Simulation summary

compound	symmetry	system	theory	remark	result	experiment
(010) As3Sc4Se surface	Cmmm	-	DFT-r2SCAN	-	r²SCAN adsorption energy E_ads of molecularly adsorbed NH3 -1.05 eV	-
CaZnF4	I41/a	-	r2SCAN+U, scaled to measurement	-	E_em(Mn²⁺) from r²SCAN+U 2.20 eV	-
ordered Hf0.5Zr0.5O2	P21/c	-	DFT-r2SCAN	-	ρ 7.92 g/cm^3; decomposition energy (negative if stable) 0 meV/atom; cohesive energy E_c 7.67 eV per atom	-
AgIn2NaSe4	I-4	-	DFT-r2SCAN	-	magnetic moment 0.00 μ_B/atom	-
AcO3Ti	Pm-3m	-	DFT-r2SCAN	-	largest local moment 0.33 μB; μ_0M 0.00 T; magnitude of the spin polarization at the Fermi level 0.00 %; lowest energy among non-FM spin configurations, referenced to FM -8 meV per magnetic atom	-
GaP15Tb16	Im-3m	-	DFT-r2SCAN	4f moments left out	magnetic moment 0.00 μ_B/atom	-
N2NbSc	Pnma	-	DFT-r2SCAN	-	magnetic moment 0.00 μ_B/atom	-
Cu2HgSnTeS3	Cm	-	HSE06 with spin-orbit coupling	-	valley splitting energy at the top of the valence band with the HSE06 hybrid functional 0.000 meV; direct–fundamental bandgap difference ΔE_g in HSE06 with SOC 0.00 eV	-
F6K2Th	P-62m	-	r2SCAN+rVV10	-	formation enthalpy -3.93 eV per atom	-
F6FeLiRb2	Fm-3m	-	r2SCAN+U	-	calculated bandgap energy 3.82 eV	-
Pd2Sb	Cmc21	(131) surface	RPBE	-	DFT (RPBE) adsorption energy for H* -0.31 eV; DFT (RPBE) adsorption energy for O* 1.64 eV; DFT-RPBE ΔΔE_ads(H − O) -1.95 eV	-
Rb3PbF6	P21/c	-	DFT-r2SCAN	-	ρ 4.49 g/cm^3; decomposition energy (negative if stable) 46 meV/atom; cohesive energy E_c 3.72 eV per atom	-
(01-1) BiO4Zr surface	P-1	-	DFT-r2SCAN	-	surface energy γ 0.70 J/m^2	-
Ge2O5Sr	Cmce	-	DFT-HSE06	-	n-type Fermi surface complexity factor N_v*K* from HSE06 1; HSE06 conduction-band effective mass in the light-mass direction 0.28 m0; maximum eigenvalue of the electron effective mass tensor at the HSE06 level 0.43 m0; minimum same-k energy spacing from the lowest conduction band to the next near the conduction band minimum in HSE06 0.76 eV; assured N_v*K* for electrons (HSE06) 1; assured HSE06 electron DOS effective mass 0.32 m0	-
(130) Fe3MnO5 surface	Cmcm	on: anion, u: Fe 4.5	r2SCAN+U with 4.5 eV on Fe	-	anion-site hydrogen adsorption energy ΔE_ads -1.08 eV	-
FeInO24P6Ti2Zn2	R3	-	r2SCAN+U	-	formation enthalpy -2.48 eV per atom	-
(20-1) O4Rb2Zn3 surface	C2/c	-	DFT-r2SCAN	-	surface energy γ 0.59 J/m^2	-
NdPdSn	Pnma	-	DFT-r2SCAN	-	atomic volume 23.5 A^3/atom	-
Cl5Cs2Mn	P4/mmm	-	r2SCAN+U+rVV10	-	ρ 3.20 g/cm^3; decomposition energy (negative if stable) 4 meV/atom	-
AlCo3Mn2	Cmmm	-	DFT-r2SCAN	-	atomic volume 11.4 A^3/atom	-
Ga4Nb11	P2/m	-	DFT-r2SCAN	-	K_0 171 GPa	-
AlB4Ta	P6/mmm	-	DFT-r2SCAN	-	ρ 7.89 g/cm^3; decomposition energy (negative if stable) 46 meV/atom; cohesive energy E_c 6.43 eV per atom; electronic DOS g(E_F) 0.12 per eV per atom	-
C2TaTi2	C2/c	Ga in dilute solid solution	DFT-r2SCAN	-	enthalpy of solution of Ga 2.52 eV; solution energy of Ga at the solubility limit 3.79 eV; lattice volume change per dissolved gallium atom 11.4 Å^3	-
SrGa2O4	P21/c	start: r²SCAN	GW (G0W0@r2SCAN)	-	calculated bandgap energy 5.89 eV	SrGa2O4 (phase not stated): optical gap 4.7 eV (optical absorption)